Calculated properties

[PET-OMAD-S (machine-learned potential)] MoSiC2 in #186: shear modulus (Hill average) = 75.69 GPa, Young's modulus (Hill average) = 202.9 GPa, elastic constant C11 = 318.1 GPa, elastic constant C12 = 139.3 GPa, elastic constant C13 = 142.8 GPa, elastic constant C33 = 436.3 GPa
[r2SCAN+D3(BJ)] Ge3H, two-dimensional (2D) nanosheet: ionization potential = 4.6 eV
[DFT-LDA] Zr2N2S in P63/mmc, Sb substituting for S, 1 in 8 (remark: doubtful): net spin moment of the cell = 0.206 μB, largest spin moment on one atom = 0.050 μB
[PBE+D3] cubic SrF2 in Fm-3m, In substituting for Sr, 1 in 8: net spin moment of the cell = 1 μB, largest spin moment on one atom = 0.859 μB
[DFT (PBEsol)] GeSiO4 in #4, (001) slab, slab thickness = 7.0 Å: electron affinity = 5.1 eV
[DFT (PBEsol)] TaSn2S3Se3, two-dimensional (2D) nanosheet: density of states within about 0.4 eV of the Fermi level = 0.248 states/eV per atom
[DFT (PBEsol)] MnNiP2S6 in C2, neutral S vacancy (site 2 of 3), 30-atom cell, from the pure elements (remark: doubtful: it includes the strain energy of another functional's geometry): formation energy = 1.0 eV
[PET-MAD-S 1.6 (machine-learned potential)] Mo2SeTe3 in #6 (remark: doubtful: it includes the strain energy of another functional's geometry): formation energy = -0.3 eV per atom
[B3LYP] CsFeS2 in Imm2: calculated widest gap near the Fermi level = 2.742 eV, calculated gap between filled and empty levels = 2.742 eV, largest spin moment on one atom = 3.429 μB
[GFN1-xTB (tight binding)] Cu4IBr3 in #215: longitudinal speed of sound in a polycrystal = 3.707 km/s, transverse speed of sound in a polycrystal = 1.629 km/s, elastic Debye temperature = 185.2 K
[RPBE] TiTaC2 in R-3m, (11-20) surface, 9.3 Å film: density of states within about 0.2 eV of the Fermi level = 0.376 states/eV per atom
[LDA (VWN)] TaP4 in P4/mmm, (101) surface, 10.8 Å film: density of states within about 0.2 eV of the Fermi level = 0.455 states/eV per atom
[DFT (PBEsol)] HfNb3C4 in R-3m, Cr substituting for Nb (site 2 of 2), 1 in 12: substitution energy = 2.2 eV
[PET-OMat-S (machine-learned potential)] CuSe2 in Pnnm, (010) surface, 12.2 Å film: surface energy = 0.1 J/m²
[DFT (PBEsol)] Ni2AgTe4 in #227: density of states within about 0.4 eV of the Fermi level = 0.624 states/eV per atom
[PBE+D3(BJ)] BiSbTe3 in #12, two-dimensional (2D) nanosheet, layer count 2: mean distance to the nearest neighbour = 3.034 Å, height between the outermost atoms = 17.55 Å, mean spacing of the layers = 10.08 Å